Computed values

Crystal; Case; Theory; Remark; Result
SiO2(101)-supported Cu_5 (α-cristobalite phase, 2.4 –OSiMe3 and 2.4 –OH per nm² of surface); adsorbed without reacting with the surface; DFT (PBEsol); "the same calculation in r2SCAN+rVV10 missed its lab check; may include a change of the surface itself; an atom lies within the surface; the flat form isn't level"; energy of the heaped or upright form less the flat-lying form -1.20 eV
V_O defect in amorphous In-Ga-Zn oxide, In/Ga/Zn = 4/2/3; realization no. 5 of the 168-atom cell; HSE06 + transition-state theory with r2SCAN prefactors; "a learned potential made the glass; not checked against measurements"; "activation energy of diffusion for the defect in the +2 charge state, 100–400 °C 1.55 eV; log10 of the Arrhenius prefactor of the diffusivity in cm²/s for charge +2 between 100 and 400 °C -0.9"
SiCl2(ads) → SiCl(ads) + Cl(ads) on Si-terminated Mo3Si(110); -; optB88-vdW//rev-vdW-DF2; not checked against measurements; ΔrE for separately adsorbed species 0.05 eV
a-SiOₓ, x = 1.5, with a single Mo interstitial; EF at midgap; HSE06 on r2SCAN geometries; "not checked against measurements; the glass is a bond-switching model; no lower charge was tried"; lowest-energy charge state 0.00 e
W((CH3)3CN)2(N(CH3)2)2 adsorbed on W(110); -; rev-vdW-DF2; this method missed its lab check on binding energies; "ΔG of adsorption at 200 °C and a pressure of 10 Pa, harmonic adsorbate model -2.72 eV; ΔG of adsorption at 300 °C and a pressure of 10 Pa, harmonic adsorbate model -2.32 eV; ΔG of adsorption at 400 °C and a pressure of 10 Pa, harmonic adsorbate model -1.92 eV"
pair of neutral H and Kr atoms in vacuum; lowest potential curve found, separated-atom asymptote set to zero; scalar-relativistic r2SCAN; not checked against measurements; "interaction energy ΔE_int at 1.2 Å 4.777 eV; interaction energy ΔE_int at 1.3 Å 3.478 eV; interaction energy ΔE_int at 1.4 Å 2.555 eV; interaction energy ΔE_int at 1.5 Å 1.880 eV; interaction energy ΔE_int at 1.6 Å 1.378 eV; interaction energy ΔE_int at 1.8 Å 0.728 eV"
bare (-111) surface of monoclinic ZrO2; reaction Zr* + Hacnac(g) → Zr(acnac)* + H* (on O) (acnac = 4-iminopent-2-en-2-olate) at a top Zr atom (originally bonded to 6 O), lateral cell area of 1.33 nm²; rev-vdW-DF2//r2SCAN+rVV10; not checked against measurements; ligand uptake energy (negative = exothermic) -1.97 eV
aqueous-phase scission of the titanium–oxygen bond in Ti(OH)3-OTi(OH)3 (a molecular model for TiO2) by the HF2⁻ ion; 3 additional explicit water molecules, 1 M etchant, pathway in which the metal first binds the incoming group; PBE0-D3(BJ)/SMD//B3LYP-D4; "this method missed its lab check; includes the metal's uptake of water; the metal may hold too few waters; forms with a further bridge, which can be much lower, were left out"; "Gibbs free energy of association of the separated reactants into the reactant complex at 25 °C -8.3 kJ mol⁻¹; free energy of TS1 (Ti–F formation with H transfer) relative to the isolated reactants at 25 °C 10.4 kJ mol⁻¹; free energy of intermediate 1 (bond not yet cleaved, new ligand other than water bound to the metal) at 25 °C with respect to the separated reactants -29.2 kJ mol⁻¹; Gibbs free energy change ΔG on going from the separated reactants to the second TS (Ti–F bond formation) at 25 °C 0.6 kJ mol⁻¹; ΔG(IM2) relative to isolated reactants (bond unbroken, new metal-bound group other than H₂O, T = 25 °C) -45.0 kJ mol⁻¹; Gibbs free energy of TS3 (H transfer) relative to the separated reactants at 25 °C -4.0 kJ mol⁻¹"
adsorbate-free Pt(111); one impact of a neutral 4 eV Xe atom, polar angle of incidence 45°, impact parameters of 1.61 Å and 1.20 Å with respect to two first-layer Pt atoms, surface temperature 0 K, depth counted downward from the top host atom; r2SCAN molecular dynamics; one trajectory, not a mean; "E_kin of the slab at 136.8 fs 0.27 eV; E_kin of the slab at 172.8 fs 0.54 eV; E_kin of the slab at 244.8 fs 0.43 eV; E_kin of the slab at 316.8 fs 0.51 eV; E_kin of the slab at 388.8 fs 0.77 eV; E_kin of the slab at 460.8 fs 0.41 eV"
Ru(0001) slab with an ordered (2×2) overlayer of O adatoms in threefold hcp positions (¼ monolayer); O atom (bonded to Mo, and to 2 Ru of the surface) of intact adsorbed MoO2Cl2, adsorbed at an areal density of 0.99/nm²; RPBE ΔSCF on r2SCAN+rVV10 geometries; "its lab check passed, but had no case like this; at best metastable, as a reacted form is lower"; O 1s core-level binding energy relative to EF (calibrated against one experimental peak) 529.89 eV
gaseous Co(OH)2; name: dihydroxocobalt; CCSD(T)//ωB97X-D3(BJ); "not checked against measurements; spin-contaminated"; "EA (vertical) 1.11 eV; adiabatic electron affinity (AEA) 1.31 eV; vertical detachment energy of the anion 1.59 eV"
gas-phase ion-pair formation e⁻ + Ir(EtCp)(cod) → Ir(EtCp)⁻ + cod⁺ + e⁻; cod: 1,5-cyclooctadiene; B2GP-PLYP-D3(BJ)//ωB97X-D3(BJ); not checked against measurements; 0 K thermochemical limit for the reaction 13.11 eV